CuCmO₂ in R3̄m by r²SCAN+U → density ρ 8.44 g/cm^3, decomposition energy ΔEd (compound minus competing phases) 32 meV atom⁻¹
NaPd₄Sn₄ (110) surface in I4/m by r²SCAN → specific surface energy 0.60 J/m²
alpha-thorium disilicide by r²SCAN → magnetization M 0.00 μB per atom
Li₆NbS₄I₃ in R3, temperature: 300 by Boltzmann equation in PET-MAD, on a structure that the potential relaxed and DFT didn't → average κL at room temperature (MLIP, BTE) 1.68 W/m·K, highest principal lattice thermal conductivity at room temperature from the Peierls–Boltzmann equation with a machine-learned force field 1.71 W/m·K, MLIP-BTE phonon thermal conductivity at room temperature, minimised over all directions 1.63 W/m·K, MLIP-based Boltzmann-transport lattice thermal conductivity anisotropy (highest/lowest direction) at room temperature 1.05, directionally averaged lattice thermal conductivity κL of the isotopically pure crystal at room temperature from the phonon BTE with an ML potential 1.69 W/m·K, avg. phonon linewidth/frequency (300 K, BTE, ML potential) 2.90 %
Cs4Mg3Br4Cl6 in Cmce by PBE0 → calculated minimum direct band gap 6.31 eV, calculated Eg (with SOC) 6.18 eV, density ρ 3.32 g/cm^3, decomposition energy ΔEd (compound minus competing phases) 11 meV atom⁻¹
LiVO₂ in I4₁/amd by r²SCAN (remark: the magnetic order is undecided) → magnetization M 0.00 μB per atom
manganese(II) metavanadate in C2/m by r²SCAN+U → density ρ 3.57 g/cm^3, decomposition energy ΔEd (compound minus competing phases) -13 meV atom⁻¹
Ag3Sn2Ge3P6 in I-43m, temperature: 300 by Boltzmann equation in PET-MAD, on a structure that the potential relaxed and DFT didn't → relative coherence contribution to the lattice thermal conductivity at room temperature (BTE, machine-learned potential) 39.32 %, 4-phonon scattering normalised by total scattering for heat-transporting modes at room temperature (phonon Boltzmann equation, MLFF) 15.7 %, phonon MFP at 50% of cumulative κL at room temperature from the Boltzmann transport equation with an MLIP 7.6 nm, lattice contribution to the a-axis thermal conductivity at room temperature (MLFF + BTE) 0.58 W/m·K, lattice contribution to the thermal conductivity along b at room temperature (Boltzmann transport, ML interatomic potential) 0.58 W/m·K, MLIP-based BTE lattice thermal conductivity along c at room temperature 0.58 W/m·K
LiTlTe2 in I-42d, temperature: 300 by r²SCAN → LTC in the direction of easiest heat flow at room temperature from the phonon Boltzmann equation at the r2SCAN level 2.36 W/m·K, κL (avg., isotopically pure, 300 K, r2SCAN-BTE) 2.22 W/m·K, fractional four-phonon contribution to the inverse lifetime of heat-carrying phonons at room temperature from Boltzmann transport theory at the r2SCAN level 22.0 %, mean free path above which phonons carry half of the heat at room temperature (Boltzmann transport, r²SCAN) 116.6 nm, lattice contribution to the thermal conductivity along a at room temperature (Boltzmann transport, r2SCAN functional) 2.12 W/m·K, κph(300 K) parallel to b from the Peierls–Boltzmann equation at the r²SCAN level 2.12 W/m·K
RbNiN₂ in P4/mmm, spin-orbit: if heavy by anisotropic Eliashberg theory in r²SCAN → Tc (anisotropic Eliashberg, r2SCAN, any SOC correction included) 0.0 K
CaCu2O4 in I41/a, gap: HSE06, wavelength: 365, period: 100, width: 30, height: 150 by r²SCAN with the gap of HSE06, with independent particles → film refractive index at 365 nm 3.38, optical constant k of the film at 365 nm 0.91
Ba₂Ru₃O₉ in I23, double counting: following, bands: r2scan, kelvin: 600 by r²SCAN+DMFT at 600 K, paramagnetic, with an assumed rate for phonons → DMFT-calculated specific electrical resistance at 600 K 361 micro-ohm cm